compound & system & method & remark & κ$_L$ (⊥ c, 300 K) [W/(m·K)] & c-axis lattice thermal conductivity κ$_L$ at room temperature [W/(m·K)] \\
\hline
AlN & interstitial oxygen atom, charge state +1, 1 unpaired electron, free-carrier scattering neglected, defect concentration 1 × 10²⁰ cm⁻³ & PBEsol (partly with r²SCAN force constants) + T-matrix and Boltzmann transport & the same calculation in r2SCAN missed its lab check on dopants that give free carriers; the defect's scattering is probably a little low; leaves out scattering by the defect's spin or reorientation & 160 & 149 \\